Computed values

HISS run on near-interface Ga dangling bond (3 × N back bonds) with OH added, SiO2 on polar Al0.25Ga0.75N faces, 0.5 Å from interface 1 on the Al0.25Ga0.75N side, metal-face Al0.25Ga0.75N(0001) in contact with SiO2 (remark: one site in one model; shallow levels aren't counted; a lower structure may be missing; the passivant also bonds to other atoms) finished: thermodynamically stable charge state for all Fermi levels in the Al0.25Ga0.75N gap = 0.00 e